Compound & Space group & Method & Result \\
\hline
In2CrWO8 & Cmmm & r2SCAN+U & bulk modulus K 195 GPa \\
K2CrI4 & I4/mmm & r2SCAN+U+rVV10 & volume-specific absorption cross-section σ_abs/V of a small sphere in H₂O (400–700 nm) 2.1 μm²/μm³; volume-specific absorption cross-section σ_abs/V of a small sphere in H₂O (700–1350 nm) 6.8 μm²/μm³ \\
PbSnTeO6 & P-31c & HSE06 & theoretical band-gap energy 3.2 eV \\
LaMg₂P₂ & P3̄m1, No. 164 & r2SCAN & imaginary part of the dielectric constant due to interband transitions at 0.5 eV 0.75; imaginary part of the dielectric constant due to interband transitions at 0.75 eV 2.5; imaginary part of the dielectric constant due to interband transitions at 1 eV 4.3; imaginary part of the dielectric constant due to interband transitions at 1.25 eV 7.3; imaginary part of the dielectric constant due to interband transitions at 1.5 eV 3.0; imaginary part of the dielectric constant due to interband transitions at 2 eV 2.4 \\
BaAu₃In & Cmcm, No. 63 & r2SCAN & imaginary part of the dielectric constant due to interband transitions at 3 eV 6.1; imaginary part of the dielectric constant due to interband transitions at 5 eV 4.7 \\
RbAg₂F₇ & C2/c, No. 15 & r2SCAN & formation enthalpy -1.6 eV/atom \\
DyFe₂Ge₂ & I4/mmm, No. 139 & r2SCAN & average spin moment per Fe atom including induced moments 2.63 μ_B \\
Ba4Ta3VO12 & Im-3m & r2SCAN+U & bulk modulus K 163 GPa \\
CaMgNi₃B & P6/mmm, No. 191 & r2SCAN & C11 182 GPa; C12 76.5 GPa; C13 42.9 GPa; C33 241 GPa; C44 40.7 GPa \\
ordered Ba₀.₅Sr₀.₅SO₃ & C2/c, No. 15 & r2SCAN & modulus of the strontium nuclear quadrupole coupling e²Qq/h 24.4 MHz; highest-frequency Sr NQR line 4.06 MHz; EFG Vzz (S) -20.7 ×10²¹ V/m²; sulfur electric field gradient (EFG) asymmetry parameter 0.08; modulus of the sulfur nuclear quadrupole coupling e²Qq/h 34.7 MHz; highest-frequency S NQR line 17.4 MHz \\
LaPd₄Zn₈ & I4/mmm, No. 139 & r2SCAN & Zn 3d orbital occupancy per atom 10; centre of gravity of the occupied Zn 3d states with respect to the Fermi energy -7.49 eV \\
Y₄SiSe₂ & Cmcm, No. 63 & r2SCAN+rVV10 & Bader partial charge averaged over Y sites 1.47 e; Bader partial charge averaged over Si sites -2.41 e; Bader partial charge averaged over Se sites -1.74 e \\
C₁₇H₁₀F₄N₂ & P1̄, No. 2 & r2SCAN+rVV10 & volume per atom 9 Å3/atom \\
ZrZn4 & Imma & r2SCAN & Zr 4d orbital occupancy per atom 4.0; centre of gravity of the occupied Zr 4d states with respect to the Fermi energy -1.74 eV; Zn 3d orbital occupancy per atom 10; centre of gravity of the occupied Zn 3d states with respect to the Fermi energy -7.35 eV \\
Fe₂Sc₃B₂N₃ & I4/mmm, No. 139 & r2SCAN & Bader partial charge averaged over Fe sites 0.08 e; Bader partial charge averaged over Sc sites 1.85 e; Bader partial charge averaged over B sites 0.20 e; Bader partial charge averaged over N sites -2.04 e \\
Ba₂CeRuO₆ & Fm3̄m, No. 225 & r2SCAN & Bader partial charge averaged over Ba sites 1.59 e; Bader partial charge averaged over Ce sites 2.25 e; Bader partial charge averaged over Ru sites 1.90 e; Bader partial charge averaged over O sites -1.22 e \\